According to r²SCAN, PbGe2O6 (space group P321) has a volume of 11 Å³ per atom.